{"compound": "bare Cu(111) versus amorphous SiO2 with 4.1 OH per nm²", "system": "initial uptake of isopropoxodimethylaluminium after the inhibitor (dimethylamino)trimethylsilane (100 Pa; a full layer wherever it stays), precursor at 10 Pa", "method": "transition-state theory on optB88-vdW//r2SCAN+rVV10 (no better than guessing on published processes)", "remark": "r2SCAN+rVV10 missed its lab check on sticking probabilities; first steps on ideal surfaces, not a film's selectivity; one patch of a glass that a learned potential made; the reference surface relaxed to a lower form; the slab has a lower form; this approach missed its lab check on selectivity; uptake on Cu(111) may be too high; uptake on SiO2 is rough", "log10 of the uptake rate on Cu(111) over that on SiO2 (150 °C)": 8.8, "log10 of the uptake rate on Cu(111) over that on SiO2 (250 °C)": 8.3}